DFT results

| Crystal | Space group | System | Theory | Bulk modulus K [GPa] |
|---|---|---|---|---|
| TiSiO4 | Pnc2 | - | GGA-PBE | 245 |
| Hg$_{6}$TaMg | P$\bar{6}$m2 | - | PET-OMat-S (machine-learned potential) | 65 |
| Co$_{4}$N (tetracobalt nitride) | Pm$\bar{3}$m | - | SevenNet-l3i5 (machine-learned potential) | 204 |
| VNbC2 | P4/mmm | on the lattice of ZrNbC2 | GGA-PBE | 137 |
| HgCd$_{2}$Se$_{3}$ | P3m1 | - | DFT-LDA | 65 |
| chalcopyrite cadmium tin diarsenide | - | - | r²SCAN | 55 |
| ordered In$_{0.5}$Ga$_{0.5}$S | P6$_{3}$mc | - | PET-OMAD-S+D3(BJ) (machine-learned potential) | 41 |
| La$_{2}$Be$_{3}$P$_{4}$ | P$\bar{6}$m2 | - | GGA-PBE | 67 |